[r²SCAN+rVV10] glassy Mg20Si20O60 (remark: a learned potential made the glass): high-frequency dielectric constant ε_∞ = 2.52, static dielectric constant (electronic + ionic) = 7.00
[r²SCAN+rVV10] glassy Al23.6Hf13.9Si4.6O29N29 (remark: a learned potential made the glass): high-frequency dielectric constant ε_∞ = 4.28, static dielectric constant (electronic + ionic) = 14.1
[r²SCAN+rVV10] glassy Si18.3P7.7Al7.3O66.7 (remark: a learned potential made the glass): high-frequency dielectric constant ε_∞ = 2.16, static dielectric constant (electronic + ionic) = 4.19
[r²SCAN+rVV10] glassy Si27.9Zr4La1.7O66.4 (remark: a learned potential made the glass): high-frequency dielectric constant ε_∞ = 2.47, static dielectric constant (electronic + ionic) = 6.27
[r²SCAN+rVV10] amorphous Ta51Si26Ti23 oxide (remark: a learned potential made the glass): high-frequency dielectric constant ε_∞ = 3.88, static dielectric constant (electronic + ionic) = 14.8
[r²SCAN+rVV10] amorphous Zr73Si27 oxide (remark: a learned potential made the glass): high-frequency dielectric constant ε_∞ = 4.04, static dielectric constant (electronic + ionic) = 17.9
[r²SCAN+rVV10] glassy Si33.5B6Ca3.4O12.6N44.5 (remark: a learned potential made the glass): high-frequency dielectric constant ε_∞ = 3.66, static dielectric constant (electronic + ionic) = 8.43
[r²SCAN+rVV10] glassy germanium-antimony-sulfur (25 at.% Ge, 18 at.% Sb and 57 at.% S) (remark: a learned potential made the glass): high-frequency dielectric constant ε_∞ = 7.36, static dielectric constant (electronic + ionic) = 16.4